compound & symmetry & case & theory & work function [eV] \\
\hline
Pt3S4Te2(110) slab & C2/m & 11.3 Å thick film & DFT (PBEsol) & 5.05 \\